First-principles data

Compound	Case	Functional	Remark	Isotropic ²⁷Al hyperfine coupling a [MHz]	Axial ²⁷Al hyperfine coupling b (A∥ = a + 2b) [MHz]
wurtzite AlN	Ti<sub>Al</sub>-Hf<sub>Al</sub> pair, charge 0, spin 1, about C1 symmetry, nucleus: Al with 4 N at 1.82 to 1.90 Å, 3.23 Å from the atom with the most spin	PBEsol on HSE06 geometries	the isotropic part lacks core polarization	28.6	1.51
alpha-Al<sub>2</sub>O<sub>3</sub>	V<sub>O</sub>-La<sub>Al</sub> pair, charge -1, spin 1/2, about C1 symmetry, nucleus: Al with 5 O at 1.82 to 2.06 Å, 2.76 Å from the atom with the most spin	r2SCAN on HSE06 geometries	the isotropic part lacks core polarization	647	28.8